DFT results

Al (space group Fm-3m), Al vacancy, in a larger cell of 256 sites | GGA-PBEsol (remark: the same calculation in r2SCAN missed its lab check on diffusion in compounds, but not in pure metals) | migration energy: 0.63 eV
hexagonal NbN (space group P-6m2), vacancy-mediated migration of aluminum, substitutional on the N site, paired with V_N | RPBE on r2SCAN geometries (remark: not checked against measurements; an upper bound; activation energies built on it missed their lab check) | barrier to migration parallel to the (001) plane: 3.02 eV | upper-bound activation energy for migration in three dimensions: 4.83 eV | E_saddle,max (solute hops) − E_min (solute–vacancy pair): 0.80 eV
WC (space group P-6m2), Mo migration by the interstitial mechanism | optB86b-vdW on r2SCAN geometries (remark: not checked against measurements) | barrier to migration parallel to the (001) plane: 2.15 eV | upper-bound activation energy for migration in three dimensions: 3.71 eV | dissolution energy of Mo at the rate-limiting saddle point (reference: bulk molybdenum): 13.16 eV
cubic TiN (space group Fm-3m), vacancy-mediated migration of palladium, substitutional on the N site, paired with V_N | PBEsol on r2SCAN geometries (remark: not checked against measurements; activation energies built on it missed their lab check) | 3D migration barrier: 3.57 eV | E_saddle,max (solute hops) − E_min (solute–vacancy pair): 1.72 eV
trigonal V₂N (space group P-31m), vacancy-mediated migration of ruthenium, on the V sublattice, in a pair with one V vacancy | PBEsol on r2SCAN geometries (remark: not checked against measurements; a lower path may be missing; activation energies built on it missed their lab check) | barrier to migration parallel to the (001) plane: 2.78 eV | upper-bound activation energy for migration in three dimensions: 3.50 eV | E_saddle,max (solute hops) − E_min (solute–vacancy pair): 2.77 eV
Si surface vacancy on MnP-structured PdSi(100) with Si termination, unreconstructed surface | r²SCAN (remark: this method missed its lab check on pure metals' adatoms; another, rearranged cut of this plane is lower; this ideal face wouldn't be stable in equilibrium) | migration barrier parallel to [010]: 0.56 eV | migration energy barrier E_m along [010] with respect to the path's lowest metastable configuration: 0.43 eV
WSi2 (space group I4/mmm), Co migration by the vacancy mechanism, on W's site, paired with a vacancy of W | r²SCAN (remark: not checked against measurements; an upper bound; activation energies built on it missed their lab check) | barrier to migration parallel to the (001) plane: 6.90 eV | upper-bound activation energy for migration in three dimensions: 7.36 eV | E_saddle,max (solute hops) − E_min (solute–vacancy pair): 3.62 eV
diffusion of the pair of substitutional As and a vacancy on Si sites along the Σ7 (321)[-111] symmetric tilt grain boundary in diamond-cubic Si, q = 0 e | HSE (remark: not checked against measurements) | E_m along [-111]: 2.81 eV | E_m along [1-45]: 2.81 eV | lowest-direction migration energy relative to bulk: 1.63 eV | migration barrier in the easiest direction minus the bulk's, plus the segregation energy: -0.88 eV